Computed values

NbW₂Se₆ in Cm by r²SCAN+rVV10 → density of states within about 0.2 eV of the Fermi energy 0.385 states/eV per atom